When a (100) slab of Sc3Pt2Al (Immm) (3.5 Å film) is calculated with r2SCAN+SOC, the workfunction is 2.99 eV.